Calculated properties

single Fe adatom on monolayer h-BN
functional: transition-state theory on rev-vdW-DF2 with r2SCAN+rVV10's prefactor
remark: the same calculation in r2SCAN+rVV10 missed its lab check on barriers; a closer site of lower spin may have been missed; only a scale, as the barrier is under 3 kT
per-path rate constant for hopping in the lowest-barrier direction at 25 °C: 4.8e+11 s⁻¹
per-path rate constant for hopping in the lowest-barrier direction at 100 °C: 6.1e+11 s⁻¹
per-path rate constant for hopping in the lowest-barrier direction at 250 °C: 8e+11 s⁻¹
per-path rate constant for hopping in the lowest-barrier direction at 400 °C: 9.2e+11 s⁻¹

Pca2₁ ZrO₂ with 6.25% Ga on cation sites, compensated by vacancies on 1.56% of O sites, in-plane lattice fixed to the polar phase's (001) plane at 0% biaxial strain, most stable orientation of this phase, one Zr₃₀Ga₂O₆₃ special quasirandom structure
functional: r2SCAN+rVV10
remark: not checked against measurements
shortest cell edge in the pseudocubic setting: 5.051 Å
second-longest pseudocubic lattice parameter: 5.078 Å
largest pseudocubic lattice parameter: 5.261 Å

F on O's site in amorphous Ga2O3, at an O site originally bonded to Ga at 1.84 Å, Ga at 1.84 Å, Ga at 1.91 Å, Fermi level at the conduction band minimum, against ½F2 and ½O2
functional: HISS
remark: a learned potential made the glass; not checked against measurements; one site in one model; may include the glass's own relaxation; includes a lasting rearrangement of the glass
E^f (q = +1): 1.18 eV

gas-phase ligand exchange Hf(N(CH3)2)4 + Zn(C2H5)2 → Hf(N(CH3)2)3(C2H5) + Zn(N(CH3)2)(C2H5)
functional: ωB97X-D3(BJ)
length of the reacting Hf–N bond in the first reactant: 2.05 Å
Mayer bond order (MBO) of the reactive Hf–N bond in the first reactant: 1.04
Hirshfeld charge q_Hf in reactant 1: 0.70 e
bond distance d(Zn–C) (reactant 2, reacting bond): 1.96 Å
MBO(Zn–C) for the reacting bond in the second reactant: 0.97
Hirshfeld charge of the zinc atom in the second reactant: 0.48 e

Si3Ge (P-4m2) with Mg on 2.08% of the Si sites (7.5×10²⁰ cm⁻³), ordered alloy, periodic array of neutral dopants, site beside 2 Si and 2 Ge, at the undoped r2SCAN lattice, site symmetry mm2, no spin-orbit coupling
functional: TASK on r2SCAN geometries
remark: not checked against measurements
calculated undoped host band gap: 0.757 eV

C₂H₆ adsorbed at the hydroxylated (111) facet of bixbyite-structured In₂O₃ bearing 3.4 bridging OH groups per nm², molecular adsorption, coverage 0.56 nm⁻²
functional: r2SCAN+rVV10 in VASP
remark: not checked against measurements
Ead (negative values indicate attraction to the surface): -0.39 eV

zinc oxide (ZnO), Zn-site Cu (Cu_Zn), net magnetization 2 μB (q = +1), 1 μB (q = 0)
functional: DD-r2SCAN
configuration coordinate displacement ΔQ for the +1/0 transition: 1.84 amu^½ Å
largest atomic displacement between the +1 and 0 charge states: 0.15 Å

GeSe₂ glass, reaction Se-Se + H2S → Se-SH + H-Se of one molecule with one Se-Se bond, at one 2.36 Å bond picked as typical, with the attacked Se bonded to 1 Se and 1 Ge, and the leaving Se to 1 Ge and 1 Se at an angle of 98° to the bond
functional: rev-vdW-DF2 on r2SCAN+rVV10 geometries
remark: the same calculation in r2SCAN+rVV10 missed its lab check on reaction energies; a learned potential made the glass
ΔEr with respect to the isolated gas molecule and the empty glass host (exothermic if < 0): 0.33 eV

Ge(001)-2x1:H, reaction SnH4(g) + H* → SnH3* + H2(g) (exchange with a surface group; the two bonds swap partners) at a surface Ge atom, surface cell area 2.56 nm²
functional: transition-state theory on r2SCAN+rVV10
remark: not checked against measurements
log10 of the reaction rate per free site in s⁻¹ from the gas at 1 Torr and 300 °C: -10.3
log10 of the reaction rate per free site in s⁻¹ from the gas at 1 Torr and 400 °C: -8.3
log10 of the reaction rate per free site in s⁻¹ from the gas at 1 Torr and 500 °C: -6.8
log10 k (s⁻¹) for barrier crossing from the adsorbed state, 300 °C: -2.4
log10 k (s⁻¹) for barrier crossing from the adsorbed state, 400 °C: -0.3
log10 k (s⁻¹) for barrier crossing from the adsorbed state, 500 °C: 1.3

aluminum nitride (AlN), H-Ge pair (Hᵢ–Ge_Al), charge -1, spin 1/2, about Cs symmetry, nucleus: N with 3 Al at 1.85 to 1.87 Å and 1 Ge at 2.10 Å, 2.1 Å from the atom with the most spin
functional: HSE
remark: this charge is never the stable one
¹⁴N isotropic hyperfine coupling constant: 60.1 MHz
axial part b of the ¹⁴N hyperfine interaction (A∥ = a_iso + 2b): 6.30 MHz
CQ(¹⁴N): 1.07 MHz
asymmetry of the EFG tensor: 0.50
∫(ρ↑ − ρ↓) dV over the atom's Voronoi cell: 0.138 electrons
s-orbital spin population in the atom's PAW sphere: 0.020 electrons

baddeleyite-type HfO₂, H-W pair (Hᵢ–W_Hf), charge +1, spin 1, about C1 symmetry, nucleus: O with 1 W at 2.01 Å and 2 Hf at 2.07 to 2.16 Å, 2.01 Å from the atom with the most spin
functional: r2SCAN on HSE06 geometries
remark: in a test radical the isotropic part was over 25% off the all-electron value
a_iso(¹⁷O): -4.25 MHz
A_dip(¹⁷O) (A∥ = A_iso + 2A_dip): -2.65 MHz

the transition state of the gas-phase ligand exchange SnH3(CH3) + AlH3 → SnH4 + AlH2(CH3), singlet path
functional: ωB97X-D3(BJ)
Sn-C distance (breaking bond): 2.49 Å
Mayer bond order of the scissile tin–carbon bond: 0.46
Al-H distance (breaking bond): 1.67 Å
Mayer bond order of the scissile aluminum–hydrogen bond: 0.54
Sn···H separation in the nascent bond: 2.00 Å
Mayer bond order (MBO) of the Sn–H bond being formed: 0.35

surface reaction CH₃CH₂OH(ads) → CH₃CHOH(ads) + H(ads) on Cp-covered Rh(111) (1.9 Cp nm⁻²), 1.57 nm² surface supercell
functional: harmonic transition-state theory on optB88-vdW//rev-vdW-DF2
remark: the same calculation in rev-vdW-DF2 missed its lab check on clean surfaces' barriers; any barrier to entering the layer is left out
log10 of the reactive sticking coefficient at 300 °C, neglecting site blocking by the layer: -2.6

zircon-type ZrSiO₄, O vacancy (V_O), spin-polarized, total moment 1 μB at charge state -1 and 0 μB at charge state -2, not the lowest-energy structure but a metastable one at charge state -1
functional: r²SCAN
remark: the spin is unsure; a lower electronic state was found; such barriers missed their lab check, and real ones can be far lower
classical barrier for electron capture at charge state -1 (configuration-coordinate diagram): 0.16 eV

Ir in place of one Ta atom 3.3 Å below the Si-terminated TaSi2(10-12) surface
functional: r2SCAN+rVV10 on rescaled rev-vdW-DF2 geometries
remark: the same calculation in rev-vdW-DF2 missed its lab check on pure metals
substitution energy of Ir for Ta relative to bulk Ir and bulk Ta: 0.77 eV
ΔE_seg (this site minus the equivalent site at 4.2 Å depth): -0.40 eV

bare Mo(110), C atom (bonded to 3 H and C; one of 3 alike) of intact adsorbed tBuOH, coverage 0.89 per nm²
functional: r2SCAN on r2SCAN+rVV10 geometries
ground-state q_Bader(C): -0.03 e
Bader charge of C with the core hole (hole charge included): -1.13 e
increase in the adsorbate's Bader electron population with the core hole (an overestimate of the charge transfer): 0.42
range of initial-state C 1s core-level shifts among like atoms (max − min): 0.11 eV

reaction Ni(dmap)2* → Ni(CH3N(CH3)CH2C(CH3)O)(dmap)* + H* on Al/Ni-terminated NiAl(110) precovered with 11.0 H per nm², 1.64 nm² cell, dmap: 1-dimethylamino-2-propoxide
functional: r2SCAN+rVV10//rev-vdW-DF2
remark: the same calculation in rev-vdW-DF2 missed its lab check on clean surfaces' barriers; the saddle has no imaginary mode on a rigid slab
energy barrier for the surface reaction from the adsorbed initial state: 1.88 eV
ΔEa,app (covered − clean), with gas-phase reference states: 0.78 eV

zinc indium gallium oxide (ZnInGaO₄) [#160], O-site P (P_O), 1 × 10²⁰ cm⁻³ defects of charge -1 on oxygen sites surrounded by 3 Ga and 1 Zn, ordered structural model, phonon scattering by carriers ignored
functional: PBEsol (partly with r2SCAN force constants) + T-matrix and Boltzmann transport
remark: the same calculation in r2SCAN missed its lab check on dopants that give free carriers; the defect's scattering is probably a little low; the real, disordered material conducts heat much less well
average phonon-defect scattering rate at 0.5 THz due to force-constant changes only: 0.14 ns⁻¹
average phonon-defect scattering rate at 1 THz due to force-constant changes only: 3.3 ns⁻¹

cubic Sc₂O₃ [#206], Sc-site Ce (Ce_Sc), Wyckoff 8a site, 6-fold coordinated by O, mean neighbour distance 2.12 Å
functional: DD-RSH-CAM
remark: not checked against measurements
highest stable charge q: 1 e
lowest stable charge state: 0.00 e

bare Ta(110), N atom (in C6H18N3Si; bonded to 2 C and Si) of reacted SiH(NMe2)3 (split into C6H18N3Si (on Ta) and H (on Ta)), coverage 0.81 per nm²
functional: r2SCAN ΔSCF on r2SCAN+rVV10 geometries
remark: its lab check passed, but had no case like this; other products may be lower
N 1s core-level binding energy (CLBE, Fermi-level reference, aligned to one measured peak): 398.51 eV

substitutional defect As_Mo in an unsupported 2H-MoS₂ sheet one monolayer thick
functional: HSE
remark: such values missed their lab check
(−/2−) double acceptor level above the valence band: 2.68 eV
(−/2−) double acceptor level below the conduction band: -0.46 eV
(-1/-2) transition level referenced to vacuum: -3.69 eV

a Si dangling bond (backed by one Ge, one O and one Si) with As in place of the Si near the interface of HfO2/SiO2 on Si0.5Ge0.5(001) strained to Si, 0.6 Å into the Si0.5Ge0.5 from interface 1, the upper (001) face of Si0.5Ge0.5 against SiO2
functional: HSE
remark: one site in one model
total spin magnetic moment (q = -2): 0.00 Bohr magnetons
shortest bond length of the As atom, to Si, charge state -2: 2.308 Å
q_IAO(As), charge state -2: -0.39 e

the gas-phase oxidative addition IrH(CO)3 + SiH2Cl2 → IrH(SiH2Cl)Cl(CO)3
functional: transition-state theory with Eckart tunneling on CCSD(T)//ωB97X-D3(BJ)
remark: the same calculation in ωB97M-V missed its lab check on rates; may be far slower at low pressure; its basis overbinds saddles with such heavy atoms, so the barrier is probably too low
log10 k_HPL at 100 °C (k in cm³/molecule/s): -23.9
log10 k_HPL at 200 °C (k in cm³/molecule/s): -22.1
log10 k_HPL at 300 °C (k in cm³/molecule/s): -21.0
log10 k_HPL at 400 °C (k in cm³/molecule/s): -20.1

(Ge, Ce) co-doped monoclinic ZrO₂ (P21/c) with 3.12% Ge and 3.12% Ce on the cation sites, relaxed lattice parameters and positions (zero stress), one Zr₃₀GeCeO₆₄ SQS, no configurational averaging
functional: r2SCAN+rVV10
ECN of Ge: 5.6
mean interatomic distance from Ge to its bonded neighbors: 1.929 Å
ECN of Zr: 6.6
mean interatomic distance from Zr to its bonded neighbors: 2.139 Å
ECN of Ce: 6.6
mean interatomic distance from Ce to its bonded neighbors: 2.245 Å

α-cristobalite SiO2(101) with 4.9 single silanols per nm², band of the Si-O stretch of OH bonded to Hf and Si (one mode per cell) at the reacting site after the step Hf-O-H* + AlMe3 → Hf-O-AlMe2* + CH4 (earlier: HfCl4 binds at O-H and loses Cl as HCl, then H2O replaces the grafted group's Cl with OH, releasing HCl (three times)), 1.6 nm² cell
functional: r2SCAN+rVV10
remark: the product may have lower forms
average length of the bonds undergoing the stretching vibration: 1.685 Å
interatomic force constant along the bond axis, from the Cartesian Hessian: 17.7 eV/Å²

bare W(100) surface, one impact of a neutral 15 eV He atom, normal incidence, impact line 1.86 Å from one top W atom and 1.91 Å from another top W atom, slab at 0 K, at peak force on the projectile
functional: RPBE on r2SCAN geometries
remark: not checked against measurements; one trajectory, not a mean
potential energy relative to the slab at rest and the projectile at infinity: 13.91 eV

amorphous oxide of Ga and Zn in the atomic ratio 1:5, O atom (bonded to 4 Zn; 3.85 Å from the defect) at an O vacancy holding one H (charge -1; as H on metal; the missing O was bonded to 1 Ga and 3 Zn; nearest metals Zn at 1.6 Å, Zn at 2.2 Å, Zn at 2.2 Å, Ga at 2.3 Å and Zn at 3.3 Å)
functional: r²SCAN
remark: such values missed their lab check; a learned potential made the glass; it may ionize in a larger cell; metals trap two of the electrons, and in HSE06 such forms are almost never as stable as charge +1; the sign means little, as η is near 1
oxygen-17 quadrupolar coupling C_Q: -1.76 MHz
asymmetry ηQ of the quadrupole coupling tensor: 0.96

cubic Y2O3 [Ia-3], Ge on Y's site next to a vacancy of O, charge -2, spin 1/2, on the Y site with 6 O at a mean 2.28 Å, about C1 symmetry, nucleus: Y with 5 O at 2.20 to 2.36 Å and 1 Ge at 2.94 Å, 2.94 Å from the atom with the most spin
functional: DD-PBE0 on HSE06 geometries
∫(ρ↑ − ρ↓) dV over the atom's Voronoi cell: 0.089 electrons

beta-Si₃N₄, H-C pair (Hᵢ–C_N), N site, CN = 3 (Si), d_avg = 1.74 Å, M = 1 μB (q = -1), 0 μB (q = -2), metastable at q = -2
functional: HSE
remark: one charge is never the lowest (negative U); the pair isn't bound at some charges; such energies were too low in their lab check
optical ionization energy (vertical) for electron detrapping from charge -2: 2.34 eV
Eem^vert (h⁺ capture, initial q = -2): 3.43 eV

Al7BN8 [Cm], Nb on Al's site, an ordered alloy, on the 4b site with 4 N neighbours at a mean 1.90 Å
functional: DD-RSH-CAM
highest stable charge q: 2 e

gallium phosphide (GaP), Ga-site Rh (Rh_Ga), net magnetization 3 μB (q = -1), 2 μB (q = -2)
functional: HSE
(−/2−) double acceptor level above the valence band: 1.79 eV
(−/2−) double acceptor level below the conduction band: 0.47 eV

substitutionally Sb-doped MgZnO₂ (Pmc21, 6.25% of Zn sites, 1.3×10²¹ cm⁻³), ordered alloy, periodic array of neutral dopants, at the undoped r2SCAN lattice, lowest competing form, site symmetry m
functional: r²SCAN
remark: not checked against measurements
energy relative to the preferred form with site symmetry m: 0.06 eV
mean nearest-neighbour distance of antimony: 2.154 Å
shortest Sb nearest-neighbor distance: 2.145 Å
largest distance from Sb to a nearest neighbor: 2.174 Å
off-centre displacement of antimony: 0.04 Å